First-principles data

crystal & symmetry & method & spectral width of the hyperbolic regime [eV] & average interband ε₂ between 800 and 2500 nm \\
\hline
La$_{4}$Mg$_{3}$Rh$_{2}$ intermetallic & P2/m & r²SCAN & 0.00 & 39 \\
Sc$_{3}$Ir$_{2}$Ag intermetallic & P4/mmm & r²SCAN & 0.00 & 41 \\
Sr$_{2}$Au$_{3}$Zn$_{4}$In intermetallic & P$\bar{4}$m2 & r²SCAN & 0.00 & 37 \\
CaLa$_{4}$Au$_{5}$ intermetallic & P4/mmm & r²SCAN & 0.00 & 29 \\